Calculated properties

Ta3AsP2 (P-6m2, No. 187) / PET-OMat-S (machine-learned potential) / incompressibility: 188 GPa
PbNb2O6 (C2/m) / AM05 (remark: without LO-TO splitting) / highest optical phonon frequency at Γ: 819 1/cm
Sr2ZnO3 (Pnma, No. 62), -1% equibiaxial strain in (100) / HSE06 / calculated band-gap energy: 4.38 eV
RuPtCuAl (F-43m) / r2SCAN / room-temperature resistivity: 12.6 uOhm cm
CsRbSrSe2O8 (R3m, No. 160) / r2SCAN / electron effective mass: 0.51 m_e
Ni3Sb (P63/mmc, No. 194) / WC / calculated band-gap energy: 0.00 eV
ordered Ta0.25Nb0.75B (Cm, No. 8) / PET-OMat-S (machine-learned potential) / V/N: 11.5 Å³ per atom
Mg3SrO4 (Cmmm) / HSE06 / calculated band-gap energy: 4.87 eV
ordered Hg0.2Zn0.8S0.2Se0.8 (R3m, No. 160), -1% equibiaxial strain in (10-10) / MACE-MPA-0 (machine-learned potential) / softest optical mode frequency at q = 0 (negative if unstable): 21.90 1/cm
ordered Sn0.75Ge0.25O2 (P-4m2, No. 115), +1% equibiaxial strain in (110) / GW (G0W0 from r2SCAN) / calculated band-gap energy: 2.97 eV
Nb2TiSnS8 (P-1, No. 2) / r2SCAN+D3(BJ) / V/N: 20.7 Å³ per atom
NaTe (P63/mmc) / PBEsol / calculated E_g (direct): 0.176 eV
PdCu4Sn (F-43m, No. 216) / HSEsol (remark: without LO-TO splitting) / highest optical phonon frequency at Γ: 335 1/cm
Ta2Mo3N5 (P-6m2, No. 187) / PBEsol / enthalpy of formation: -0.80 eV/atom
GaAuBi2 (R3m, No. 160), at 6 gigapascals / PBEsol / DOS within ~0.2 eV of E_F: 0.395 states/eV per atom / mean magnitude of the group velocity on the Fermi surface: 7.536 10⁵ m/s
In2Ga5Sb4As3 (Cm, No. 8) / PET-OMAD-S (machine-learned potential) / Hill shear modulus: 26.56 GPa / Young's modulus (Voigt–Reuss–Hill average): 67.92 GPa / Poisson's ratio (Hill): 0.279 / Vickers hardness (empirical model): 4.011 GPa / longitudinal sound velocity v_l (polycrystalline): 3.943 km s⁻¹ / transverse wave speed c_T in a polycrystalline solid: 2.184 km s⁻¹
ScMnPb (P63/mmc, No. 194) / HSE06 (remark: doubtful) / V/N: 21.9 Å³ per atom
ScLaPt2Al2 (P-3m1, No. 164), at 4 gigapascals / BLYP / V/N: 20.5 Å³ per atom
NbRh2Cu (P4/mmm, No. 123) / RPA@r2SCAN / enthalpy of formation: -0.39 eV/atom
Ga3VO7 (R3m) / r2SCAN+rVV10 / calculated E_g (direct): 3.737 eV
ordered Ta0.5Nb2.5In (I4/mmm, No. 139) / WC / V/N: 18.4 Å³ per atom
Rb3AlGa2O6 (C2/m, No. 12) / PBEsol / harmonic mean of the directional hole effective masses: 1.120 m_e / Hill shear modulus: 62.18 GPa / Young's modulus (Voigt–Reuss–Hill average): 158.8 GPa / Poisson's ratio (Hill): 0.277 / longitudinal sound velocity v_l (polycrystalline): 5.970 km s⁻¹
ZnHgTe2 (P3m1) / PET-OMAD-S (machine-learned potential) / enthalpy of formation: -0.25 eV/atom
Ga2AlAs3 (P-3m1), on the lattice of In2AlAs3 / LDA / DOS within ~0.2 eV of E_F: 0.579 states/eV per atom